First-principles data

According to r2SCAN meta-GGA, Sr5Pd2Sn (#140) has an elastic modulus c11 of 49.0 GPa, an elastic modulus c12 of 27.3 GPa, an elastic modulus c13 of 22.2 GPa, an elastic modulus c33 of 43.4 GPa, an elastic modulus c44 of 18.4 GPa and an elastic modulus c66 of 15.6 GPa.

At the r2SCAN meta-GGA level, Sr3Mg7Zn2 (R-3m) shows an elastic modulus c11 of 51.9 GPa, an elastic modulus c12 of 17.9 GPa, an elastic modulus c13 of 21.1 GPa, an elastic modulus c33 of 60.5 GPa, an elastic modulus c44 of 22.7 GPa and an elastic modulus c14 of 2.3 GPa.

According to r2SCAN+U, Ba2CoF6 (#64) has an elastic modulus c44 of 30.3 GPa, an elastic modulus c55 of 16.7 GPa and an elastic modulus c66 of 8.9 GPa.

According to r2SCAN meta-GGA, Cu5Sn2S7 (#5) has an elastic modulus c44 of 41.4 GPa, an elastic modulus c55 of 26.2 GPa, an elastic modulus c66 of 42.6 GPa, an elastic modulus c15 of -11.6 GPa, an elastic modulus c25 of 0.4 GPa and an elastic modulus c35 of 11.1 GPa.

At the r2SCAN meta-GGA level, Mn2FeZnC (#123) shows an elastic modulus c11 of 271 GPa, an elastic modulus c12 of 53.8 GPa, an elastic modulus c13 of 70.3 GPa, an elastic modulus c33 of 273 GPa, an elastic modulus c44 of 62.1 GPa and an elastic modulus c66 of 58.6 GPa.

At the r2SCAN meta-GGA level, Ti3Co2Al3 (#189) shows an elastic modulus c11 of 257 GPa, an elastic modulus c12 of 91.5 GPa, an elastic modulus c13 of 80.7 GPa, an elastic modulus c33 of 224 GPa and an elastic modulus c44 of 89.7 GPa.

At the r2SCAN meta-GGA level, W2Rh3Ir3 (Amm2) shows an elastic modulus c44 of 192 GPa, an elastic modulus c55 of 154 GPa and an elastic modulus c66 of 158 GPa.

At the r2SCAN meta-GGA level, HfTi2Pd4As4 (#6) shows an elastic modulus c44 of 55.8 GPa, an elastic modulus c55 of 54.3 GPa, an elastic modulus c66 of 68.5 GPa, an elastic modulus c15 of 1.8 GPa, an elastic modulus c25 of -0.5 GPa and an elastic modulus c35 of 5.1 GPa.

According to r2SCAN meta-GGA, monazite-type LaAsO4 (P21/c) has an elastic modulus c46 of -10.0 GPa.

At the r2SCAN meta-GGA level, La2Au6Ge3 (#189) shows an elastic modulus c11 of 147 GPa, an elastic modulus c12 of 92.7 GPa, an elastic modulus c13 of 63.8 GPa, an elastic modulus c33 of 124 GPa and an elastic modulus c44 of 5.8 GPa.

At the r2SCAN meta-GGA level, Y2Mo3O12 (#32) shows an elastic modulus c44 of 30.2 GPa, an elastic modulus c55 of 29.6 GPa and an elastic modulus c66 of 34.5 GPa.

At the r2SCAN+rVV10 level, C16H17NO2S (P21) shows an elastic modulus c46 of 0.8 GPa.

At the r2SCAN meta-GGA level, Mo2N (#60) shows an elastic modulus c44 of 127 GPa, an elastic modulus c55 of 156 GPa and an elastic modulus c66 of 160 GPa.

At the r2SCAN meta-GGA level, CaY3Ir8 (#160) shows an elastic modulus c11 of 324 GPa, an elastic modulus c12 of 151 GPa, an elastic modulus c13 of 140 GPa, an elastic modulus c33 of 335 GPa, an elastic modulus c44 of 76.3 GPa and an elastic modulus c14 of -14.4 GPa.

According to r2SCAN+rVV10, HgGeS (#59) has an elastic modulus c11 of 52.3 GPa, an elastic modulus c12 of 14.5 GPa, an elastic modulus c13 of 21.8 GPa, an elastic modulus c22 of 102 GPa, an elastic modulus c23 of -5.5 GPa and an elastic modulus c33 of 34.9 GPa.

According to r2SCAN meta-GGA, K2BeO2 (#14) has an elastic modulus c11 of 73.0 GPa, an elastic modulus c12 of 38.1 GPa, an elastic modulus c13 of 24.0 GPa, an elastic modulus c22 of 50.3 GPa, an elastic modulus c23 of 31.7 GPa and an elastic modulus c33 of 58.4 GPa.